Computed values

crystal & case & theory & remark & initial-state chemical shift of the Cd 3d binding energy with respect to the defect-free host, averaged over 3 atoms located 2.9 Å from the center of the defect [eV] & initial-state Cd 3d BE shift vs. pristine bulk (one atom, 3.0 Å from defect center) [eV] & initial-state chemical shift of the Te 3d binding energy with respect to the defect-free host, averaged over 11 atoms located 4.6 Å from the center of the defect [eV] \\
\hline
zinc-blende CdTe & Te-site Cl, net charge +1 e & r2SCAN & such values missed their lab check, which had only other elements & 0.47 & 0.47 & 0.30 \\